Simulation summary

## RbCoInF₆ in C2/c, No. 15
r2SCAN+U results
CBM effective mass: 0.62 m0

## Rb₂AgZnF₆ in I4/mmm, No. 139
r2SCAN results
CBM effective mass: 3.70 m0

## KCaInCl₄ in I4mm, No. 107
r2SCAN+rVV10 results
CBM effective mass: 0.96 m0

## Cs₂PdAt₂Cl₄ in I4/mmm, No. 139
r2SCAN+rVV10 results
CBM effective mass: 0.23 m0